Calculated properties

At the LAK on r2SCAN geometries level, a Ga atom (bonded to 5 O at 1.86 to 2.06 Å) in amorphous In-Ga-Zn-O (In:Ga:Zn = 1:4:1) (sample 4, generated by quenching, no defect introduced) (remark: such values missed their lab check; a learned potential made the glass) shows a C_Q(⁷¹Ga) of -12.3 MHz.

According to LAK on r2SCAN geometries, a Ga atom (with a share of the trapped electrons; neighbours O at 1.80, 1.92 and 2.10 Å; nearest metal Ga at 2.45 Å; 1.82 Å from the defect) at an O vacancy holding one H (charge -1; as H on metal; the missing O was bonded to 1 In and 2 Ga; nearest metals Ga at 1.3 Å, Ga at 1.8 Å, In at 2.4 Å, Ga at 3.1 Å and Ga at 3.6 Å) in indium gallium oxide (amorphous, 1 In per 5 Ga) (remark: such values missed their lab check; a learned potential made the glass; the structure isn't a minimum in HSE06; it may ionize in a larger cell; metals trap two of the electrons, and in HSE06 such forms are almost never as stable as charge +1) has a C_Q(⁷¹Ga) of -43.0 MHz and a η (EFG) of 0.62.

At the HSE06 on r2SCAN geometries level, a Ga atom (bonded to 5 O; to 4 O without the defect; 3.68 Å from the defect) at interstitial H (charge -1; as H on metal; nearest metals Ga at 1.6 Å, Ga at 2.0 Å, Ga at 2.5 Å, Ga at 3.1 Å and Zn at 3.4 Å) in gallium zinc oxide (amorphous, 2 Ga per 1 Zn) (remark: such values missed their lab check; a learned potential made the glass; usually not the lowest form at this charge) shows a C_Q(⁷¹Ga) of 14.7 MHz.

According to HSE06 on r2SCAN geometries, a Ga atom (bonded to 5 O; 3.70 Å from the defect) at an O vacancy holding one H (charge -1; as H on metal; the missing O was bonded to 2 Ga and 1 Zn; nearest metals Ga at 1.6 Å, Ga at 1.6 Å, Zn at 2.3 Å, Ga at 2.9 Å and Ga at 3.1 Å) in gallium zinc oxide (amorphous, 5 Ga per 1 Zn) (remark: such values missed their lab check; a learned potential made the glass; metals trap two of the electrons; the sign means little, as η is near 1) has a C_Q(⁷¹Ga) of -9.2 MHz.

According to HSE06 on r2SCAN geometries, a Ga atom (bonded to 4 O; 3.81 Å from the defect) at interstitial H (charge -1; as H on metal; nearest metals Ga at 1.6 Å, Ga at 1.8 Å, Ga at 3.3 Å, Ga at 3.3 Å and Ga at 3.4 Å) in amorphous Ga2O3 (remark: such values missed their lab check; a learned potential made the glass; usually not the lowest form at this charge) has a C_Q(⁷¹Ga) of 13.9 MHz.